Calculated properties

AlNaS2 in C2/c was studied in HSE06, where its crystallographic density Dx equals 2.088 g/cm^3, its average nearest-neighbor distance equals 2.396 Å, its lattice parameter along the a axis equals 8.394 Å, its lattice constant b equals 9.069 Å, its lattice constant c equals 5.930 Å and its angle β between the conventional lattice vectors a and c equals 126.5 deg.
Within r2SCAN, CaF2-type CoSi2 is found to have an electrical resistivity at 300 K of 8.9 μΩ·cm. When it is measured, the resistivity is 24 μΩ cm.
Within PBEsol, Rh2SbAsSe2 in P21 is found to have a calculated energy gap of 0.51 eV.
CdCu2O3 in Pmmn was studied in SCAN (remark: doubtful: it includes the strain energy of another functional's geometry), where its enthalpy of formation equals -0.89 eV per atom.